MgTiN2 (space group I-42d)
functional: DFT-r2SCAN
bulk modulus: 153 GPa

SnSeTe (space group I212121)
functional: GW (G0W0@r2SCAN)
theoretical Eg^dir: 2.283 eV
median optical transition energy E_med: 5.244 eV